- Si40C44H60 model of a-SiC:H at 42 at% H, reaction Si-CH3 + H2 → Si-H + CH4 of one molecule with one Si-CH3 bond, lowest obtained in a survey of bonds of the same type: r2SCAN+rVV10 (remark: this method missed its lab check on reaction energies; the glass is a bond-switching model) E(reacted glass) + E(gas-phase by-product) − E(pristine glass) − E(gas-phase reactant) -0.50 eV
- corundum (aluminum oxide), Ru_Al: HSE06 (remark: less sure for a partly filled d or f shell; an unsure finite-size correction; the host's gap may be too narrow) (-5/-1) defect level above the top of the valence band 7.76 eV, (-5/-1) defect level below the bottom of the conduction band 0.35 eV
- Ir(111)-(2×2) with 0.25 ML of O in fcc sites, surface Ir atom (bonded to 9 Ir, and to N of the adsorbate; 1.1 Å below the adsorbate-free surface's top heavy atom) beside intact adsorbed trisilylamine, adsorbed at a surface density of 0.98 × 10¹⁴ per cm²: r2SCAN on r2SCAN+rVV10 geometries (remark: at best metastable, as a reacted form is lower) ground-state Bader charge of Ir 0.07 e, final-state partial charge on Ir from Bader analysis, including the charge of the core hole -0.09 e
- Co (cobalt) (P6_3/mmc, no. 194), randomly distributed substitutional P on Co sites, concentration of 3.1 per 100 lattice sites, magnetic moments initialized parallel: PBEsol typical d_NN(P–P) 3.71 Å, typical shortest P–Co distance for each P atom 2.40 Å, typical d_NN(Co–Co) 2.42 Å
- bare NiSi(010), in the setting Pnma, whose b is the shortest axis, C atom (in C4F5; bonded to 2 F and C, and to Si of the surface) of reacted hexafluorobutadiene (split into C4F5 (on Ni and Si) and F (on Si)), coverage 0.89 per nm²: r2SCAN ΔSCF on r2SCAN+rVV10 geometries (remark: its lab check passed, but had no case like this; the thin slab distorts; the surface is metastable, as it has a lower form; other products may be lower) C 1s core-level binding energy (CLBE, Fermi-level reference, aligned to one measured peak) 287.65 eV
- macedonite (PTO), Na_Pb: r2SCAN with HSE06 band edges (remark: this method missed its lab check) highest stable charge state 0.00 e, lowest stable charge state -1 e
- the reaction N2H4* + Cl* → NH2NH* + HCl* on Mo/N-terminated β-Mo2N(001): r2SCAN+rVV10//rev-vdW-DF2 (remark: the same calculation in rev-vdW-DF2 missed its lab check; a lower minimum lies just before the saddle; no saddle, and the path may rise further) energy barrier of the proposed pathway from the isolated adsorbed reactants 1.60 eV
- a free-standing (10-10) film of 6 cation layers cut from wurtzite (P63mc) ZnO, 2×1 cell, with 1 H2O taken up on each face per 34 Å² cell: r2SCAN+rVV10 (remark: not checked against measurements) CN_eff (cation layer 1 from the surface, two-face average) 3.7, CN_eff (cation layer 2 from the surface, two-face average) 4.0, CN_eff (cation layer 3 from the surface, two-face average) 4.0
- silicon (100)-(2×1) with a single hydrogen on each dimer atom, etch step (*Si)2(*SiH)SiH + Br2(g) → (*Si)2SiHBr + *SiHBr (Br2 breaking the Si-Si dimer bond), simulation cell with a 1.18 nm² cross-section parallel to the surface: r2SCAN+rVV10 Si-Br distance at the transition state (a bond that the reaction forms, shorter of two) 2.71 Å, Si-Br distance at the transition state (a bond that the reaction forms, longer of two) 5.03 Å, Br-Br distance at the transition state, a bond that the reaction breaks 2.52 Å, Si-Si distance at the transition state, a bond that the reaction breaks 2.78 Å, lower bound on the imaginary frequency of the first-order saddle point 104 cm^-1
- amorphous 4:1:1 indium-gallium-zinc oxide, O atom (bonded to 4 In at 2.10 to 2.29 Å), defect-free, melt-quenched sample 4: LAK on r2SCAN geometries (remark: such values missed their lab check; a learned potential made the glass; the sign means little, as η is near 1) ¹⁷O quadrupole coupling C_Q (eQV_zz/h) -1.91 MHz
- reaction Ru(acac)2(CO)2(g) + 9 O2(g) → Ru(s) + 12 CO2(g) + 7 H2(g), acac: acetylacetonate: rev-vdW-DF2 (remark: this method missed its lab check, putting depositions too far uphill) ΔE_elec of reaction -34.27 eV, reaction free energy at 200 °C with each gas at 1 bar -40.48 eV, reaction free energy at 300 °C with each gas at 1 bar -41.54 eV, reaction free energy at 400 °C with each gas at 1 bar -42.61 eV
- 4H-silicon carbide, Ca_Si, at a cubic (k) Si lattice site, total spin moment 2 μB in the 0 charge state and 1 μB in the -1 charge state: r2SCAN (remark: the spin is unsure; this method missed its lab check) acceptor ionization energy (-1/0) 0.79 eV, (-1/0) defect level below the bottom of the conduction band 1.82 eV
- CuAl2 (copper dialuminide) (I4/mcm, no. 140), I bound to the Al vacancy: RPBE on rescaled r2SCAN geometries (remark: not checked against measurements; the small cell strains the interstitial, raising its energy) base-10 logarithm of the number of vacancies per host atom needed to bind half of the iodine atoms at 100 °C -37.4, base-10 logarithm of the number of vacancies per host atom needed to bind half of the iodine atoms at 400 °C -20.6, base-10 logarithm of the number of vacancies per host atom needed to bind half of the iodine atoms at 800 °C -12.9
- B at the Σ11 (113)[1-10] symmetric tilt grain boundary in fcc Rh, interstitial, 1.19 solute atoms per nm²: r2SCAN + Landauer transport (remark: this method missed its lab check on pure metals' clean boundaries; may not be converged) ΔRA relative to the clean boundary 0.011 fΩ m², areal resistance 0.205 fΩ m², mean probability of electron backscattering at the interface 32.7 %, area-normalised Landauer conductance, G/A 1.590 ×10¹⁵ S/m²
- amorphous In-Ga-Zn oxide (In:Ga:Zn = 1:1:2), O atom (bonded to 1 Ga and 2 Zn; 1.95 Å from the defect) at interstitial H (charge +1; as a hydroxyl; nearest metals Zn at 2.2 Å, Zn at 2.5 Å, Zn at 2.5 Å, In at 2.7 Å and Zn at 3.1 Å): r2SCAN (remark: such values missed their lab check; a learned potential made the glass) ¹⁷O quadrupole coupling C_Q (eQV_zz/h) 4.01 MHz, η_Q 0.63
- a free-standing (101) film of 4 cation layers cut from polar orthorhombic (Pca21) HfO2, polar axis c, bare: r2SCAN+rVV10 (remark: not checked against measurements) cation layer 1 effective coordination number (layers numbered from the +P face) 5.3, cation layer 2 effective coordination number (layers numbered from the +P face) 6.6, cation layer 3 effective coordination number (layers numbered from the +P face) 6.3, cation layer 4 effective coordination number (layers numbered from the +P face) 5.0
- amorphous indium gallium oxide with an atomic In:Ga ratio of 1:5, Ga atom (neighbours O at 1.81, 1.86, 1.86 and 1.90 Å; H at 2.18 Å; nearest metal Ga at 2.93 Å; 2.18 Å from the defect) at interstitial H (charge 0; as H on metal; nearest metals Ga at 2.2 Å, In at 2.8 Å, Ga at 2.8 Å, Ga at 3.0 Å and Ga at 3.1 Å): r2SCAN (remark: a learned potential made the glass; the structure isn't a minimum in HSE06; this method's Ga and In couplings were 30 to 70% too small in two measured radicals; the isotropic part lacks core polarization; this form is never the stable one in HSE06) ⁶⁹Ga isotropic hyperfine coupling constant -141 MHz, principal ⁶⁹Ga hyperfine coupling constant of smallest magnitude -132 MHz, ⁶⁹Ga hyperfine tensor eigenvalue of second-largest magnitude -144 MHz, ⁶⁹Ga hyperfine principal value (largest in magnitude) -149 MHz
- Nb (niobium metal) (Im-3m, no. 229), Ru_Nb: RPBE (remark: the same calculation in PBEsol missed its lab check) one third of the trace of the isotropic elastic dipole tensor, Tr(P)/3 (positive if the defect expands the lattice) -5.7 eV
- the reaction SiH3CH3* → SiH2CH3* + H* on Si-terminated CoSi2(111): RPBE//rev-vdW-DF2 (remark: the reactant is unbound in this method, so this means little) intrinsic activation energy of the surface step, from the adsorbed reactant 0.54 eV
- chromium-doped tetragonal Hf0.5Zr0.5O2 (space group P42/nmc) with Cr on 18.8% of its cation sites and compensating vacancies on 4.69% of its O sites, zero stress, one Hf13Zr13Cr6O61 special quasirandom structure (SQS): r2SCAN+rVV10 (remark: the tetragonal cell is distorted, and is tetragonal only on average) average Bader charge of Cr 1.86 e, average Bader charge of Hf 2.72 e, average Bader charge of Zr 2.68 e, average Bader charge of O -1.33 e
- aqueous [W(OH)5(H2O)]⁻, distorted octahedral, triplet: ωB97M-V/SMD//B3LYP-D4 with no outer waters partial charge on W from IAO population analysis 1.71 e, mean partial charge per coordinated hydroxide in the intrinsic atomic orbital basis -0.57 e, aqua ligand charge (IAO) 0.14 e, most positive IAO partial charge among the hydrogen atoms 0.431 e, integrated spin density on W 1.84
- Sr adatom on free-standing 1H-MoS2 monolayer with a MoS_3 vacancy cut from the upper face, one Mo removed with three of its S neighbours, at the saddle point for penetration through the sheet: r2SCAN+rVV10 sheet deformation energy 2.45 eV
- Cu2CaSi2 (I4/mmm, no. 139): r2SCAN (remark: not checked against measurements) areal ballistic conductance for transport normal to the (001) plane 0.677 ×10¹⁵ S/m², areal ballistic conductance for transport normal to the (100) plane 0.562 ×10¹⁵ S/m², areal ballistic conductance for transport normal to the (110) plane 0.555 ×10¹⁵ S/m², areal ballistic conductance for transport normal to the (101) plane 0.591 ×10¹⁵ S/m², areal ballistic conductance for transport normal to the (111) plane 0.569 ×10¹⁵ S/m², direction-averaged specific Sharvin conductance 0.610 ×10¹⁵ S/m²
- gas-phase dissociative ionization e⁻ + MoCp(NH2)2 → MoCp(NH2)⁺ + NH2 + 2 e⁻: r2SCAN-D4//ωB97X-D3(BJ) (remark: not checked against measurements; a ground state's spin is unsure) thermochemical reaction threshold ΔE(0 K) 9.05 eV